Y₂PtAg (space group Fm3̄m) by r²SCAN => distance between the nearest yttrium and silver atoms 3.07 Å, distance between the nearest yttrium and platinum atoms 3.07 Å
MnNi₂Ge₃ (space group Cmmm) by r²SCAN => distance between the nearest nickel and germanium atoms 2.43 Å, distance between the nearest manganese and germanium atoms 2.49 Å
C4H4CoN2O6V2 (space group C2/c) by r2SCAN+rVV10 => distance between the nearest carbon and hydrogen atoms 1.08 Å, distance between the nearest carbon and nitrogen atoms 1.33 Å, distance between the nearest vanadium and oxygen atoms 1.64 Å, distance between the nearest cobalt and oxygen atoms 1.94 Å
Cs₂KCd₂Br₇ (space group I4/mmm) by r2SCAN+rVV10 => distance between the nearest cadmium and bromine atoms 2.70 Å, distance between the nearest cesium and bromine atoms 3.58 Å, distance between the nearest potassium and bromine atoms 3.73 Å
AgCm2Cl8 (space group C2/m) by r2SCAN+rVV10 => distance between the nearest silver and chlorine atoms 2.52 Å, shortest Cm–Cl bond length 2.72 Å
Y₂InS (space group R3̄m) by r2SCAN+rVV10 => distance between the nearest yttrium and sulfur atoms 2.74 Å, distance between the nearest yttrium and indium atoms 3.17 Å
C₁₂H₁₁ClN₂O (space group P2₁) by r2SCAN+rVV10 => distance between the nearest hydrogen and nitrogen atoms 1.04 Å, distance between the nearest carbon and hydrogen atoms 1.08 Å, distance between the nearest carbon and oxygen atoms 1.25 Å, distance between the nearest carbon and nitrogen atoms 1.31 Å, minimum C–C interatomic distance 1.36 Å, distance between the nearest carbon and chlorine atoms 1.74 Å
YRu₂GeSi (space group I4mm) by r²SCAN => distance between the nearest ruthenium and silicon atoms 2.35 Å, distance between the nearest ruthenium and germanium atoms 2.44 Å, distance between the nearest yttrium and ruthenium atoms 3.17 Å